G₀W₀@r2SCAN + r2SCAN relaxation energies predicts that interstitial Ru in tetragonal PbTiO3 (P4mm) (remark: a lower state may be missing; less sure for a partly filled d or f shell; the host's gap is unsure; not converged with the cell's size; not checked against measurements) has a transition level above valence band (+2/+1) of 1.49 eV and a transition level above valence band (+1/0) of 1.70 eV. DD-RSH-CAM predicts that iron in an interstitial position in B-Ta2O5 (remark: a lower state may be missing; less sure for a partly filled d or f shell; this method missed its lab check) has a transition level above valence band (+3/+2) of 3.67 eV and a transition level below conduction band (+3/+2) of 1.99 eV. DD-r2SCAN gives Ti on Hf's site next to interstitial O in HfO2 (Pca21) (in its lowest form at each charge) (remark: not checked against measurements) a transition level above valence band (+2/0) of 1.36 eV, a pressure coefficient of the transition level's height above the valence band (+2/0) of 4 meV/GPa and a pressure coefficient of the transition level's depth below the conduction band (+2/0) of 7 meV/GPa. hybrid DFT (HSE06) gives an adatom of Sc on free-standing monolayer 2H-WSe2 (remark: the carrier is lower when delocalised; the same atoms are lower as another defect; such values missed their lab check) a transition level above valence band (0/-1) of 2.47 eV, a transition level below conduction band (0/-1) of -0.40 eV and a transition level relative to the vacuum level (0/-1) of -3.00 eV. rev-vdW-DF2 gives isolated sodium adatom on an unsupported 2H-MoSe2 monolayer (remark: depends on the cell's size; such values missed their lab check) a transition level above valence band (+1/0) of 1.11 eV, a transition level below conduction band (+1/0) of 0.38 eV and a transition level relative to the vacuum level (+1/0) of -4.42 eV. r2SCAN with HSE06 band edges gives silver in an interstitial position in tetragonal ZrO2 (remark: a lower state may be missing; less sure for a partly filled d or f shell; an unsure finite-size correction; the host's gap may be too narrow) a transition level above valence band (+4/+3) of 0.93 eV and a transition level below conduction band (+4/+3) of 4.78 eV. DD-r2SCAN gives iridium in an interstitial position in β-Si3N4 (lowest-energy configuration for each charge state) (remark: not checked against measurements) a transition level above valence band (+1/0) of 3.85 eV, a pressure coefficient of the transition level's height above the valence band (+1/0) of 7 meV/GPa and a pressure coefficient of the transition level's depth below the conduction band (+1/0) of 7 meV/GPa. hybrid DFT (HSE06) gives isolated bromine adatom on an unsupported 2H-MoS2 monolayer (remark: such values missed their lab check) a transition level above valence band (+1/0) of 0.38 eV, a transition level below conduction band (+1/0) of 1.84 eV, a transition level relative to the vacuum level (+1/0) of -5.99 eV, a transition level above valence band (0/-1) of 1.61 eV, a transition level below conduction band (0/-1) of 0.62 eV and a transition level relative to the vacuum level (0/-1) of -4.77 eV. DD-r2SCAN predicts that the oxygen vacancy in wurtzite BeO (lowest-energy configuration for each charge state) (remark: not checked against measurements) has a transition level above valence band (+1/0) of 5.32 eV, a pressure coefficient of the transition level's height above the valence band (+1/0) of -21 meV/GPa and a pressure coefficient of the transition level's depth below the conduction band (+1/0) of 72 meV/GPa. hybrid DFT (HSE06) predicts that a magnesium dopant on a hafnium site in HfZrO4 (hafnium zirconium oxide) (No. 4) (ordered alloy) (remark: the carriers may be the host's own; a charge may not be stable; the host's gap may be too narrow) has a transition level above valence band (+2/0) of 0.35 eV and a transition level below conduction band (+2/0) of 5.40 eV. DFT (r2SCAN) predicts that O_i in a-In-Ga-O (In:Ga = 2:1) (site with a peroxide configuration at q = 0, O–Ga = 2.07 Å and O–In = 2.31, 2.55 Å on one O, O–In = 2.14, 2.19 Å on the other) (remark: a learned potential made the glass; not checked against measurements, and a related check on crystals missed; one site in one model) has a transition level above valence band (0/-2) of 0.90 eV. hybrid DFT (HSE06) predicts that Bi on Ga's site in β-Ga2O3 (C2/m) (on the 4i site with 6 O neighbours at a mean 2.00 Å) (remark: spin-orbit coupling matters here, and is left out; a charge may not be stable; the host's gap may be too narrow) has a transition level above valence band (+2/+1) of 2.01 eV, a transition level below conduction band (+2/+1) of 2.21 eV, a transition level above valence band (+1/0) of 2.10 eV and a transition level below conduction band (+1/0) of 2.13 eV. r2SCAN+rVV10 gives Ir on W's site in free-standing monolayer 2H-WS2 (remark: such values missed their lab check) a transition level above valence band (+2/+1) of -0.39 eV, a transition level below conduction band (+2/+1) of 2.37 eV, a transition level relative to the vacuum level (+2/+1) of -6.35 eV, a transition level above valence band (+1/0) of 0.53 eV, a transition level below conduction band (+1/0) of 1.45 eV and a transition level relative to the vacuum level (+1/0) of -5.42 eV. G₀W₀@r2SCAN + r2SCAN relaxation energies gives a tantalum dopant on a carbon site in 4H-SiC (Wyckoff 2a site, 4-fold coordinated by Si, mean neighbour distance 1.89 Å) (remark: spin-orbit coupling matters here, and is left out; less sure for a partly filled d or f shell; the host's gap may be too narrow; not converged with the cell's size; not checked against measurements) a transition level above valence band (+2/+1) of 1.36 eV. HISS predicts that substitutional carbon next to substitutional gold in c-Si (total spin moment of 0 μB in the +1 charge state and 1 μB in the 0 charge state) (remark: this method missed its lab check) has a transition level above valence band (+1/0) of 0.35 eV and a transition level below conduction band (+1/0) of 1.07 eV. DFT (r2SCAN) gives nitrogen substituting for oxygen in amorphous InGaZnO4 generated with a cooling rate of 3 K/ps (O site with d(O–Zn) = 1.98 Å and d(O–In) = 2.15, 2.17, 2.19 Å in the defect-free cell) (remark: a learned potential made the glass; not checked against measurements, and a related check on crystals missed; one site in one model) a transition level above valence band (+1/-1) of 0.82 eV. rev-vdW-DF2 gives freestanding 1T-SnS2 monolayer with one Sn vacancy (remark: the same atoms are lower as another defect; such values missed their lab check) a transition level above valence band (0/-1) of 1.79 eV, a transition level below conduction band (0/-1) of -0.30 eV, a transition level relative to the vacuum level (0/-1) of -5.16 eV, a transition level above valence band (+2/0) of 0.16 eV, a transition level below conduction band (+2/0) of 1.32 eV and a transition level relative to the vacuum level (+2/0) of -6.78 eV. hybrid DFT (HSE06) gives H on N's site in YAl3N4 (Cm) (an ordered alloy, on the 2a site with 2 Al + 2 Y neighbours at a mean 1.99 Å) (remark: the host's gap may be too narrow) a transition level above valence band (+2/+1) of 1.99 eV, a transition level below conduction band (+2/+1) of 1.75 eV, a transition level above valence band (+1/0) of 2.42 eV and a transition level below conduction band (+1/0) of 1.32 eV. hybrid DFT (HSE06) predicts that substitutional calcium in diamond (C) (remark: not converged with the cell's size; the host's gap may be too narrow) has a transition level above valence band (-1/-2) of 3.86 eV and a transition level below conduction band (-1/-2) of 1.44 eV. DD-r2SCAN gives an antimony dopant on a gallium site in wurtzite GaN (total spin moment of 1 μB in the +1 charge state and 0 μB in the 0 charge state) a transition level above valence band (+1/0) of 2.99 eV and a transition level below conduction band (+1/0) of 0.70 eV. DFT (r2SCAN) predicts that antisite arsenic on the gallium sublattice in CuAu-type InGaAs2 (alloy with ordered site occupancies, energetically preferred defect structure taken separately for each charge) (remark: one charge would lose its carrier to a band; not checked against measurements) has a transition level above valence band (+2/+1) of 0.00 eV, a pressure coefficient of the transition level's height above the valence band (+2/+1) of 4 meV/GPa and a pressure coefficient of the transition level's depth below the conduction band (+2/+1) of 92 meV/GPa. DD-RSH-CAM predicts that interstitial Na in α-AlF3 (R-3c) (remark: a lower state may be missing; the host's gap may be too wide; this method missed its lab check) has a transition level above valence band (+1/0) of 14.87 eV and a transition level below conduction band (+1/0) of 0.64 eV. DFT (r2SCAN) predicts that rhodium in an interstitial position in alpha-Al2O3 (total spin moment of 1 μB in the 0 charge state and 0 μB in the -1 charge state) (remark: this method missed its lab check) has a transition level above valence band (0/-1) of 4.97 eV and a transition level below conduction band (0/-1) of 2.19 eV. DFT (r2SCAN) gives the oxygen vacancy next to a lithium dopant on a magnesium site in MgO (magnesium oxide) (No. 225) (lowest-energy configuration for each charge state) (remark: not checked against measurements) a transition level above valence band (0/-1) of 3.77 eV, a pressure coefficient of the transition level's height above the valence band (0/-1) of 9 meV/GPa and a pressure coefficient of the transition level's depth below the conduction band (0/-1) of 52 meV/GPa. HSE06 on r2SCAN geometries gives an extra Ge atom in fluorosilicate glass (SiOF) with 7% F (mean of per-cell minimum-energy sites) (remark: not checked against measurements; the glass is a bond-switching model) a transition level above valence band (+2/+1) of 2.93 eV and a transition level above valence band (+1/0) of 4.20 eV. PBEsol on r2SCAN geometries gives interstitially incorporated Rh in amorphous SiO2 (mean of per-cell minimum-energy sites) (remark: not checked against measurements; a learned potential made the glass) a transition level above valence band (+2/+1) of 1.04 eV, a transition level above valence band (+1/0) of 2.37 eV and a transition level above valence band (0/-1) of 3.68 eV. r2SCAN with HSE06 band edges predicts that tungsten in an interstitial position in ferroelectric LiTaO3 (No. 161) (remark: a lower state may be missing; spin-orbit coupling matters here, and is left out; less sure for a partly filled d or f shell; a charge may not be stable; the host's gap is unsure; the guest may have taken a host atom's site) has a transition level above valence band (+3/+2) of 4.08 eV, a transition level below conduction band (+3/+2) of 1.36 eV, a transition level above valence band (+2/+1) of 4.30 eV and a transition level below conduction band (+2/+1) of 1.14 eV. rev-vdW-DF2 predicts that CH occupying one S site in an unsupported 1T-phase HfS2 monolayer (remark: such values missed their lab check) has a transition level above valence band (+1/-1) of 0.24 eV, a transition level below conduction band (+1/-1) of 0.98 eV and a transition level relative to the vacuum level (+1/-1) of -6.27 eV. DFT (r2SCAN) predicts that C on Si's site next to a vacancy of O in alpha-quartz SiO2 (P3221) (in its lowest form at each charge) (remark: one charge would lose its carrier to a band; not checked against measurements) has a transition level above valence band (-1/-2) of 6.64 eV. rev-vdW-DF2 predicts that Ir_Pd in a penta-PdS2 single layer without substrate (remark: such values missed their lab check) has a transition level above valence band (+1/0) of -0.30 eV, a transition level below conduction band (+1/0) of 1.60 eV, a transition level relative to the vacuum level (+1/0) of -6.08 eV, a transition level above valence band (0/-1) of 0.98 eV, a transition level below conduction band (0/-1) of 0.32 eV and a transition level relative to the vacuum level (0/-1) of -4.80 eV. hybrid DFT (HSE06) gives tungsten in an interstitial position in zircon (ZrSiO4) (remark: a lower state may be missing; spin-orbit coupling matters here, and is left out; less sure for a partly filled d or f shell; the carriers may be the host's own; a charge may not be stable; the host's gap may be too narrow; this method missed its lab check) a transition level above valence band (-2/-4) of 5.99 eV and a transition level below conduction band (-2/-4) of 0.46 eV. r2SCAN+rVV10 gives Br on S's site in free-standing monolayer 1T-ZrS2 (remark: a shallow level, mostly set by the cell's size; depends on the cell's size; such values missed their lab check) a transition level above valence band (+1/0) of 1.33 eV, a transition level below conduction band (+1/0) of 0.21 eV and a transition level relative to the vacuum level (+1/0) of -5.47 eV.